Computed values

r2SCAN+rVV10 predicts that K2PdS2 (potassium palladium sulfide) [Immm] has a minimum optical phonon frequency at q = 0 of 94 cm^-1 and a highest Γ-point phonon frequency including LO–TO splitting of 344 cm^-1. DFT-r2SCAN gives Zr3TiSb2 (zirconium titanium antimonide) [P-4m2] an intrinsic resistivity at 300 K of 31.4 μΩ·cm. DFT-r2SCAN gives pyrite-type ZnSe2 [Pa-3] an average volume per atom of 20.9 Å^3/atom. DFT-r2SCAN gives AcB6 (actinium boride) [Pm-3m] a formation energy of -0.61 eV atom⁻¹. DFT-r2SCAN predicts that BaInSbO [Pmn21] has a formation energy of -1.59 eV atom⁻¹. r2SCAN+rVV10 predicts that NaAsS2 [P21/c] has a D_calc of 3.07 g cm⁻³, a ΔE vs. competing phases of 22 meV per atom and a cohesion energy of 3.28 eV atom⁻¹. Experimentally, it has a density of 2.86 g/cm³ (monoclinic, directly measured density). DFT-r2SCAN gives KTlCl2 [P4/mmm] an electronic dielectric constant of 3.60. r2SCAN with independent particles and HSE06's gap, at long wavelengths gives NaPbSeBr [P4/nmm] (gap: HSE06, wavelength: 589, thickness: 500) a n(0) (IPA) of 2.88 and an independent-particle birefringence Δn in the long-wavelength limit of 0.699. DFT-r2SCAN gives KBaP (potassium barium phosphide) [P-62m] an electronic dielectric constant of 6.97. DFT-r2SCAN predicts that SiP [F-43m] has a D_calc of 2.67 g cm⁻³, a ΔE vs. competing phases of 425 meV per atom, a cohesion energy of 3.78 eV atom⁻¹ and an electronic DOS g(EF) of 0.79 per eV per atom. Experiment gives SiP (Cmc21) a density of 2.4 g/cm³ (powder). DFT-HSE06 predicts that LiInGeTe4 [Pc] has a calculated VBM–CBM gap of 1.57 eV. DFT-r2SCAN predicts that Na2CaZrF8 (sodium calcium zirconium fluoride) [I-4] has an average volume per atom of 13.0 Å^3/atom. DFT-HSE06 predicts that LiZn4N3 [P3m1] has a calculated smallest valence-to-conduction band separation at the same k-point of 0.65 eV. DFT-r2SCAN gives Ta2O5 (tantalum oxide) [I4/mmm] (remark: without LO-TO splitting) a highest optical phonon frequency at Γ of 1040 cm^-1. r2SCAN+rVV10 gives CsBeI3 (cesium beryllium iodide) [Immm] an average volume per atom of 39.8 Å^3/atom. r2SCAN+rVV10 gives hexagonal BaBr2 [P-62m] (remark: without LO-TO splitting) a highest optical phonon frequency at Γ of 145 cm^-1.